{"compound": "bare Ru(0001) slab", "system": "surface Ru atom (bonded to 9 Ru, and to Se of the adsorbate; level with the adsorbate-free surface's top heavy atom) beside intact adsorbed H2Se, adsorbed at an areal density of 0.99/nm²", "method": "PBEsol ΔSCF on r2SCAN+rVV10 geometries", "remark": "its lab check passed, but had no case like this; at best metastable, as a reacted form is lower", "Ru 3d5/2 binding energy (referenced to the Fermi level, calibrated to one measured line) [eV]": 279.74, "Ru 3d5/2 BE shift from the substrate signal [eV]": -0.25}
{"compound": "bare RuAl(110)", "system": "surface Ru atom (bonded to 6 Al and 4 Ru, and to Cl and Mo of the adsorbate; 0.3 Å above the adsorbate-free surface's top heavy atom) beside intact adsorbed MoO2Cl2, coverage 1.00 per nm²", "method": "r2SCAN ΔSCF on r2SCAN+rVV10 geometries", "remark": "its lab check passed, but had no case like this; partly dissociated, with a bond stretched by over 18%; its calibration, in a metal, may not carry over; at best metastable, as a reacted form is lower", "Ru 3d5/2 binding energy (referenced to the Fermi level, calibrated to one measured line) [eV]": 279.18}
{"compound": "α-cristobalite SiO2(101) with 2.4 OSiMe3 and 2.4 OH per nm²", "system": "Ru atom (in O4Ru; bonded to 4 O) of reacted RuO4 (turned into CH3O4Ru (with CH3 from the slab, on Si)), coverage 0.61 per nm²", "method": "PBEsol ΔSCF on r2SCAN+rVV10 geometries", "remark": "its lab check passed, but had no case like this; one of several forms of this termination; its calibration, in a metal, may not carry over; other products may be lower; less sure, as electrons probably drifted into a level that the hole pulls down; functionals disagree widely; less sure for a transition metal in a compound", "Ru 3d5/2 XPS peak position on a binding-energy scale zeroed at the adsorbate-free surface's vacuum level and calibrated with one measured line [eV]": 290.30}
{"compound": "hydroxylated alpha-phase Al2O3 (0001) with 15.3 × 10¹⁴ bridging OH groups per cm²", "system": "Ru atom (in C8H10O2Ru; bonded to 6 C, and to O of the surface) of the adsorbed product of the step Ru(dmbd)(CO)3 → Ru(dmbd)(CO)2* + CO (dmbd = 2,3-dimethylbutadiene), adsorbed at an areal density of 0.73/nm²", "method": "HSE06 ΔSCF on r2SCAN+rVV10 geometries", "remark": "its lab check passed, but had no case like this; its calibration, in a metal, may not carry over; the product may have lower forms; less sure for a transition metal in a compound", "Ru 3d5/2 XPS peak position on a binding-energy scale zeroed at the adsorbate-free surface's vacuum level and calibrated with one measured line [eV]": 285.72}